Task: estimate the SevenNet-0 (machine-learned potential) result for ZrHf5N6 (space group C2/m).
Answer: Hill shear modulus 93.03 GPa, Young's modulus (Voigt–Reuss–Hill average) 250.8 GPa, VRH Poisson's ratio 0.348, polycrystalline longitudinal elastic wave velocity v_l 5.642 km s⁻¹, aggregate shear-wave velocity V_S 2.724 km s⁻¹ and Debye temperature (elastic) 400.6 K

Task: estimate the DFT (PBEsol) result for Ni3SeO6 (space group R3) (+0.5% biaxial strain parallel to (10-10)) (remark: not the ground state).
Answer: maximum spin magnetic moment on a single atom 1.537 Bohr magnetons, strain energy 0.462 meV atom⁻¹ and half-trace of the in-plane stress tensor (compression negative) 1.489 GPa